Calculated properties

unimolecular decomposition ScH2(NH2)⁻ → H⁻ + ScH(NH2) in vacuum by ωB97M-V//ωB97X-D3(BJ) (remark: not checked against measurements) -> dissociation energy at 0 K 2.85 eV